amorphous In-Ga-Zn oxide (In:Ga:Zn = 1:1:2), O atom (bonded to 2 Ga and 2 Zn; 3.44 Å from the defect) at interstitial H (charge -1; as a hydroxyl; nearest metals Zn at 2.3 Å, Zn at 2.3 Å, Ga at 2.5 Å, Ga at 2.8 Å and In at 3.0 Å)
functional: r2SCAN
remark: such values missed their lab check; a learned potential made the glass; metals trap two of the electrons, and in HSE06 such forms are almost never as stable as charge +1
¹⁷O quadrupole coupling constant (C_Q): 2.95 MHz
quadrupolar asymmetry: 0.67

amorphous In-Zn mixed oxide with a molar In-to-Zn ratio of 1:3, O atom (bonded to 4 Zn; 2.66 Å from the defect) at interstitial H (charge -1; as H on metal; nearest metals Zn at 1.7 Å, Zn at 1.7 Å, In at 2.6 Å, Zn at 2.8 Å and Zn at 3.0 Å)
functional: LAK on r²SCAN geometries
remark: such values missed their lab check; a learned potential made the glass; usually not the lowest form at this charge; includes a lasting rearrangement of the glass
¹⁷O quadrupole coupling constant (C_Q): 2.36 MHz

amorphous In-Ga mixed oxide with a molar In-to-Ga ratio of 1:1, O atom (bonded to 1 In and 2 Ga at 1.85 to 2.09 Å), undefected host, quenched structure no. 3
functional: r2SCAN
remark: such values missed their lab check; a learned potential made the glass
¹⁷O quadrupole coupling constant (C_Q): 6.08 MHz
quadrupolar asymmetry: 0.53

amorphous mixed oxide of indium, gallium and zinc in the atomic proportions 1:2:1, O atom (bonded to 2 In, 1 Ga and 1 Zn; 3.43 Å from the defect) at interstitial H (charge +1; as a hydroxyl; nearest metals Ga at 2.5 Å, Ga at 2.5 Å, In at 2.6 Å, Ga at 2.9 Å and Ga at 3.3 Å)
functional: LAK on r²SCAN geometries
remark: such values missed their lab check; a learned potential made the glass
¹⁷O quadrupole coupling constant (C_Q): 2.60 MHz

amorphous In-Ga mixed oxide with a molar In-to-Ga ratio of 1:5, O atom (bonded to 3 Ga; 2.66 Å from the defect) at interstitial H (charge -1; as H on metal; nearest metals Ga at 1.5 Å, Ga at 2.5 Å, In at 2.5 Å, Ga at 3.0 Å and Ga at 3.2 Å)
functional: LAK on r²SCAN geometries
remark: such values missed their lab check; a learned potential made the glass; usually not the lowest form at this charge; includes a lasting rearrangement of the glass
¹⁷O quadrupole coupling constant (C_Q): 4.07 MHz

a-InGaZnO₄, O atom (of a hydroxyl; neighbours In at 2.18 Å (which has 5 O), In at 2.23 Å (6 O), In at 2.52 Å (6 O); H at 0.970 Å; 0.97 Å from the defect) at interstitial H (charge +1; as a hydroxyl; nearest metals In at 2.6 Å, In at 2.6 Å, In at 2.8 Å, Ga at 3.3 Å and In at 3.3 Å)
functional: r2SCAN
remark: such values missed their lab check; a learned potential made the glass
¹⁷O quadrupole coupling constant (C_Q): -6.61 MHz
quadrupolar asymmetry: 0.69

amorphous mixed oxide of indium, gallium and zinc in the atomic proportions 5:1:3, O atom (bonded to 3 In and 1 Zn; 3.50 Å from the defect) at an O vacancy holding two H (charge 0; as two H on metals; the missing O was bonded to 2 In and 1 Zn; nearest metals In at 2.1 Å, In at 2.1 Å, Zn at 2.2 Å, In at 3.2 Å and Zn at 3.2 Å)
functional: LAK on r²SCAN geometries
remark: such values missed their lab check; a learned potential made the glass
¹⁷O quadrupole coupling constant (C_Q): -0.84 MHz

amorphous mixed oxide of indium, gallium and zinc in the atomic proportions 4:2:3, O atom (bonded to 3 In and 1 Zn; 3.91 Å from the defect) at an O vacancy (charge 0; the missing O was bonded to 3 In and 1 Zn; nearest metals In at 1.7 Å, In at 2.1 Å, Zn at 2.4 Å, In at 2.7 Å and Zn at 3.1 Å)
functional: r2SCAN
remark: such values missed their lab check; a learned potential made the glass; it may ionize in a larger cell
¹⁷O quadrupole coupling constant (C_Q): -1.07 MHz
quadrupolar asymmetry: 0.83

amorphous mixed oxide of indium, gallium and zinc in the atomic proportions 2:1:1, O atom (bonded to 3 In and 1 Ga; 3.44 Å from the defect) at an O vacancy (charge 0; the missing O was bonded to 2 In and 2 Zn; nearest metals Zn at 1.6 Å, In at 1.9 Å, In at 2.2 Å, Zn at 2.4 Å and In at 3.5 Å)
functional: LAK on r²SCAN geometries
remark: such values missed their lab check; a learned potential made the glass
¹⁷O quadrupole coupling constant (C_Q): -3.37 MHz

amorphous mixed oxide of indium, gallium and zinc in the atomic proportions 10:1:1, O atom (bonded to 3 In; 3.46 Å from the defect) at an O vacancy holding one H (charge +1; as H on metal; the missing O was bonded to 3 In and 1 Zn; nearest metals In at 2.1 Å, In at 2.2 Å, Zn at 2.4 Å, In at 2.8 Å and In at 3.4 Å)
functional: HSE06 on r²SCAN geometries
remark: such values missed their lab check; a learned potential made the glass; the sign means little, as η is near 1
¹⁷O quadrupole coupling constant (C_Q): -2.61 MHz

amorphous mixed oxide of indium, gallium and zinc in the atomic proportions 1:3:2, O atom (bonded to 1 In and 2 Ga; 2.96 Å from the defect) at interstitial H (charge -1; as H on metal; nearest metals In at 1.8 Å, Zn at 2.0 Å, In at 2.8 Å, Ga at 2.9 Å and Zn at 3.2 Å)
functional: r2SCAN
remark: such values missed their lab check; a learned potential made the glass; usually not the lowest form at this charge
¹⁷O quadrupole coupling constant (C_Q): 5.06 MHz
quadrupolar asymmetry: 0.39

amorphous mixed oxide of indium, gallium and zinc in the atomic proportions 1:1:4, O atom (bonded to 1 Ga and 3 Zn; to 1 Ga and 2 Zn without the defect; 3.07 Å from the defect) at an O vacancy (charge 0; the missing O was bonded to 1 In, 1 Ga and 1 Zn; nearest metals Ga at 1.4 Å, Zn at 1.5 Å, In at 2.8 Å, Ga at 3.3 Å and Zn at 3.5 Å)
functional: r2SCAN
remark: such values missed their lab check; a learned potential made the glass
¹⁷O quadrupole coupling constant (C_Q): 2.14 MHz
quadrupolar asymmetry: 0.25

a-In₂O₃, O atom (bonded to 4 In; 3.91 Å from the defect) at an O vacancy (charge 0; the missing O was bonded to 4 In; nearest metals In at 1.6 Å, In at 2.1 Å, In at 2.1 Å and In at 2.7 Å)
functional: HSE06 on r²SCAN geometries
remark: such values missed their lab check; a learned potential made the glass; it may ionize in a larger cell; the sign means little, as η is near 1
¹⁷O quadrupole coupling constant (C_Q): -2.11 MHz

amorphous In-Zn oxide (In:Zn = 5:1), O atom (bonded to 4 In at 2.16 to 2.32 Å) (the higher in coupling of 2 such), defect-free, quenched sample 2
functional: HSE06 on r²SCAN geometries
remark: such values missed their lab check; a learned potential made the glass
¹⁷O quadrupole coupling constant (C_Q): -1.66 MHz